Computed values

- clean W(110), reaction [C7H5O]* + Hf(NMe2)4 → NMe2* + [C7H5O]Hf(NMe2)3* (Hf(NMe2)4 = tetrakis(dimethylamido)hafnium) at a full inhibitor layer of benzaldehyde (bound by benzaldehyde → C7H5O* + ½ H2; 2.0 per nm²), 1.48 nm² cell: rev-vdW-DF2//r2SCAN+rVV10 (remark: not checked against measurements) energy of the adsorbed products relative to the separated reactants -0.93 eV
- Zr₂Al (I4/mcm), r2SCAN structure: LAK + Boltzmann transport with a constant relaxation time (remark: the same calculation in r2SCAN missed its lab check on Hall coefficients for a constant mean free path) normal Hall coefficient at 295 K (low field along a, negative for n-type conduction) 0.961 ×10⁻¹⁰ m³/C, low-field ordinary RH (295 K, H ∥ c) 3.52 ×10⁻¹⁰ m³/C, ordinary Hall effect (OHE) coefficient averaged over orientations at 295 K (weak field, negative for electrons) 1.81 ×10⁻¹⁰ m³/C
- gas-phase reaction Cl2 → 2 Cl: CCSD(T)//PBE0-D3(BJ) (remark: not checked against measurements) ΔH_rxn at 298 K 229.3 kJ mol⁻¹
- ScI₂(OH)⁻(g) → ScI₂⁻(g) + OH(g): ωB97M-V//ωB97X-D3(BJ) (remark: not checked against measurements; unsure, as CCSD(T) disagrees; spin-contaminated) dissociation energy D_0 5.26 eV
- cubic yttrium(III) oxide (Ia3̄), Taᵢ: r2SCAN with HSE06 band edges (remark: a lower state may be missing; spin-orbit coupling matters here, and is left out; less sure for a partly filled d or f shell; an unsure finite-size correction; a charge may not be stable; the host's gap may be too narrow) (+3/+4) transition level above the valence band 3.08 eV, (+3/+4) transition level below the conduction band 2.58 eV, (+2/+3) triple donor level above the valence band 3.15 eV, (+2/+3) triple donor level below the conduction band 2.50 eV
- a-SiBCN containing 8 at.% H (Si₂₈B₂₄N₅₄C₈H₁₀ cell), reaction Si-C + HF → Si-F + H-C of one molecule with one Si-C bond, at one 1.82 Å bond picked for a low transition state, with the attacked Si bonded to 3 N and 1 C, and the leaving C to 1 B and 2 Si at angles of 106° and 133° to the bond: r2SCAN+rVV10 (remark: barely checked against measurements; the glass is a bond-switching model; other bonds change too; this glass's gap and easiest reactions may be those of defects; probably about 0.2 eV too low, to judge by coupled cluster on molecules; the attacked bond doesn't fully break; counted from a lower form of the glass) relative TS energy ΔETS (w.r.t. the gas-phase reactant and guest-free glass) -0.59 eV
- RuCp2 adsorbed on a free monolayer of MoS2, coverage 0.72 per nm², intact: rev-vdW-DF2//r2SCAN+rVV10 (remark: not checked against measurements) E_slab+ads − E_slab − E_ads,free -0.44 eV
- gaseous InFCl2: rev-vdW-DF2//r2SCAN+rVV10 (remark: only r2SCAN+rVV10 has a lab check's verdict) dimerization energy per dimer, negative if bound -1.77 eV
- amorphous indium zinc oxide (In:Zn = 1:2 in atomic ratio) with interstitial oxygen, mean over sites: DFT-r2SCAN (remark: a learned potential made the glass; not checked against measurements, and a related check on crystals missed; the RPA puts such levels lower in energy) (−2/0) transition level below the conduction band 0.52 eV
- the second transition state in the aqueous cleavage of the Si-N bond of Si(NH2)2-NH in the ring Si(NH2)2NH(SiH2NH)2 (a cluster model of silicon nitride) by acid hydrolysis with H3O⁺, 3 further explicit waters, etchant at 1 mol/L, associative path; at this point: 2 H transfers: B3LYP-D4/C-PCM Si–N distance to the leaving group 1.774 Å, absolute value of the imaginary frequency 381 1/cm
- gas-phase reaction InCl2(O2CH) → InHCl2 + CO2: transition-state theory on r2SCAN-D4//PBE0-D3(BJ) (remark: not checked against measurements) log10 of the high-pressure-limit unimolecular rate constant k∞ in s⁻¹ at 200 °C -2.1, log10 of the high-pressure-limit unimolecular rate constant k∞ in s⁻¹ at 300 °C 0.7, log10 of the high-pressure-limit unimolecular rate constant k∞ in s⁻¹ at 400 °C 2.6
- B4 zinc(II) oxide, Nᵢ, net spin 1 μB at charge +2 and 2 μB at charge +1, in a metastable form at charge +2: HISS (remark: one charge is never the lowest (negative U); from an extrapolated curve; such barriers missed their lab check, and real ones can be far lower) classical barrier for electron capture at charge state +2 (configuration-coordinate diagram) 0.37 eV, non-radiative electron-capture barrier by Marcus theory, starting from charge state +2 0.45 eV, ΔEb for h⁺ capture (Marcus), initial charge state +1 0.21 eV
- B at the (10-11)[1-210] symmetric tilt grain boundary in hcp Ru, one solute atom per 0.66 nm²: DFT-PBEsol (remark: the same calculation in r2SCAN missed its lab check) solute binding energy at the most stable site relative to an interstitial site in bulk Ru, negative if bound -0.54 eV
- a-In–Ga–Zn–O with cation ratio In:Ga:Zn = 1:3:2, In atom (bonded to 5 O; 3.78 Å from the defect) at an O vacancy holding one H (charge -1; as H on metal; the missing O was bonded to 2 In and 1 Ga; nearest metals In at 1.4 Å, In at 1.8 Å, Ga at 2.3 Å, Zn at 3.4 Å and Zn at 3.4 Å): HSE06 on r2SCAN geometries (remark: such values missed their lab check, which had only other elements; a learned potential made the glass; metals trap two of the electrons, and in HSE06 such forms are almost never as stable as charge +1) ¹¹⁵In C_Q 234 MHz
- the reaction IrO3* → IrO2* + O* on Ir(111): r2SCAN+rVV10//rev-vdW-DF2 (remark: this method puts whole depositions too far uphill) ΔE_rxn (species adsorbed separately) -0.96 eV
- ordinary germanium-germanium bond near the boundary between nitridated GeO₂ and the Ge(001) surface, 1.1 Å into the Ge from interface 2, total charge 0, reaction: among the atoms of Ge-Ge + H2O, a step that breaks Ge-Ge and O-H and forms Ge-H and Ge-H: DFT-r2SCAN (remark: one path at one site in one model; a more direct path may be much lower; not checked against measurements) ETS relative to neutral site + H₂O(g) 2.03 eV
- tetragonal (P4mm) BaTiO₃(001) sandwiched between short-circuited Cr(001) electrodes, 17 cation planes thick, ending in BaO, bcc Cr strained to fit the film, abrupt single-domain model, polarity named as it started, planes counted from the interface that the polarization points away from: r2SCAN+rVV10 (remark: not checked against measurements; the film lost most of its polarization as it relaxed) local density of states at the Fermi energy in cation plane 7 0.010 per eV per cation, local density of states at the Fermi energy in cation plane 8 0.94 per eV per cation, local density of states at the Fermi energy in cation plane 9 0.014 per eV per cation, local density of states at the Fermi energy in cation plane 10 1.2 per eV per cation, local density of states at the Fermi energy in cation plane 11 0.015 per eV per cation, local density of states at the Fermi energy in cation plane 12 1.0 per eV per cation
- NbI5 (P-1): rev-vdW-DF2 (remark: not checked against measurements; has imaginary modes) ΔEf (from solid Nb and I₂ gas) -0.77 eV per atom
- second intermediate in the aqueous oxidation of the Ge-Si bond of GeH(SiH3)F-SiH3 (a cluster model of SiGe) by HO2⁻, 3 further explicit waters, etchant at 1 mol/L, multistep oxidation; at this point: with the bond whole: ωB97M-V/SMD//B3LYP-D4 Wiberg bond index (WBI) for the Ge-Si bond to the departing group 0.90, IAO charge on the central Ge atom 0.41 e, leaving-silicon IAO charge 0.65 e
- gas-phase reaction Ta(N(CH3)2)5 → Ta(N(CH3)2)4 + N(CH3)2: r2SCAN+rVV10//PBE0-D3(BJ) (remark: not checked against measurements) ΔH_rxn at 298 K 276.9 kJ mol⁻¹
- gas-phase reaction SiHBr3 → SiHBr2 + Br: ωB97M-V//PBE0-D3(BJ) (remark: not checked against measurements) ΔH_rxn at 298 K 373.8 kJ mol⁻¹
- TiN(100) (clean surface), reaction MoO2Cl2 → MoO2Cl* + Cl* at a full inhibitor layer of acetylacetone (enol) (bound by Hacac → C5H7O2* + ½ H2; 3.4 per nm²), 1.78 nm² cell: r2SCAN+rVV10 Mo–Cl distance of the forming or breaking bond in the activated complex 3.45 Å, Cl–Ti distance of the forming or breaking bond in the activated complex 2.35 Å
- SiH3 adsorbed on Si-terminated NiSi2(111) precovered with 3.3 acac per nm², 1.54 nm² cell, acac: acetylacetonate: rev-vdW-DF2 net adsorbate charge (Bader partitioning of the electron density) -0.08 e, ΔWF on adsorption -0.23 eV, harmonic ν_max of the adsorbate 2197 1/cm
- gas-phase dissociative attachment (e + B(OH) → OH + B⁻): B2GP-PLYP-D3(BJ)//ωB97X-D3(BJ) (remark: not checked against measurements) thermodynamic threshold energy at 0 K 6.45 eV
- clean Mo(110), reaction thiophene → C4H4S* (with its ring open), 1.12 nm² cell, gas at 10 Pa: transition-state theory on optB88-vdW//r2SCAN+rVV10 (remark: r2SCAN+rVV10 missed its lab check on sticking probabilities; the saddle may be that of another motion) Arrhenius Ea of the reaction from the adsorbed state at 250 °C 0.04 eV, log10 k_fwd (k_fwd in s⁻¹, adsorbed reactant) at 250 °C 12.2, log10 of the reverse rate constant in s⁻¹ at 250 °C -1.4, log10 of the reactive uptake coefficient at 250 °C 0.0
- Ni₅Al₃ (Cmmm), substitutional N (N_Al) in the off-centre configuration, the 2b Al site, with the a axis shorter than b: DFT-r2SCAN (remark: not checked against measurements) formation energy above that of the most favorable N site, at the Ni-rich extreme where the formation energy of a native defect falls to zero 0.42 eV, formation energy above that of the most favorable N site, at the Al-rich extreme where the formation energy of a native defect falls to zero 0.98 eV, relative formation energy of N (most stable site = 0) at chemical potentials midway between the two limits 0.70 eV
- beta-Ga2O3 (C2/m), interstitial Cu, charge +1, no free-carrier scattering, 1e20 defects/cm³, averaged over directions: HSE06 (partly with r2SCAN force constants) + T-matrix and Boltzmann transport (remark: the same calculation in r2SCAN missed its lab check on dopants that give free carriers; the defect's scattering is probably a little low) lattice thermal conductivity (LTC) at T = 200 K 21.2 W/m·K, lattice thermal conductivity (LTC) at T = 400 K 10.3 W/m·K, lattice thermal conductivity (LTC) at T = 600 K 6.98 W/m·K
- gas-phase dissociative electron attachment e⁻ + HfCp2F2 → HfCp2F⁻ + F: PBE0-D3(BJ)//ωB97X-D3(BJ) (remark: not checked against measurements) thermodynamic threshold energy at 0 K 5.93 eV
- t-Hf₀.₅Zr₀.₅O₂ (110) slab in vacuum (P42/nmc, 6 cation layers), indexed on a 3.6 × 3.6 × 5.2 Å cell, Hf and Zr in alternate planes, with 1 HCl taken up on each face per 26 Å² cell: one-shot HSE06 on r2SCAN+rVV10 orbitals and geometries (remark: not checked against measurements; it may have no barrier to the lower form; sensitive to the arrangement of H; only metastable) ΔIP vs. bare film (bulk VBM reference, mean of both surfaces) -0.39 eV
- cleavage of hydrogen from surface-bound CH₃CH, with CH₂CH and H both staying adsorbed, on Al₃Ti(110) terminated by aluminum: optB88-vdW//rev-vdW-DF2 (remark: the same calculation in rev-vdW-DF2 missed its lab check) forward activation barrier from the adsorbed reactant 1.13 eV
- dissociation of adsorbed CCHCHCCHCHCH₂CO into adsorbed CCHCHCCHCHCHCO and H on Rh(211): harmonic transition-state theory on optB88-vdW//rev-vdW-DF2 (remark: the same calculation in rev-vdW-DF2 missed its lab check on barriers) log10(kf/s⁻¹) at 200 °C 5.0, log10(kf/s⁻¹) at 300 °C 6.5, log10(kf/s⁻¹) at 400 °C 7.5, log10 of the site-normalized backward rate constant in s⁻¹ at unit coverages, 300 °C 5.2
- the gas-phase reaction ZnMe2 + NH3 → ZnMe(NH2) + CH4: PBE0-D3(BJ) (remark: not checked against measurements; the barrier from the reactants' complex may be much higher) one-step barrier height in enthalpy at 298 K with respect to the free reactants 102.1 kJ mol⁻¹, entropy of activation at 298 K and 1 bar (elementary step, from separated reactants) -123 J/(mol K)